Calculated properties

Crystal; Space group; System; Functional; Remark; Result
elementary step H2(ads) + F(ads) → HF(ads) + H(ads) on Ir(211); -; -; rev-vdW-DF2; not checked against measurements; ΔrE for separately adsorbed species -0.63 eV
zinc-blende GaP; F-43m; vacancy of P, charge 0, spin 1/2, about Cs symmetry, nucleus: Ga with 3 P at 2.35 to 2.41 Å, with the most spin, mean of 2 alike; hybrid DFT (HSE06); this charge is never the stable one; "spin density integrated over the atom's Voronoi cell 0.171 electrons; s-projected spin magnetization within the atom's PAW sphere 0.040 electrons; atomic p spin population ρp (PAW sphere) 0.078 electrons; integrated d spin density inside the atomic PAW sphere 0.004 electrons"